Calculated properties

When KNaAu2S2 [Amm2] is calculated with QSGW, the calculated Eg is 3.79 eV.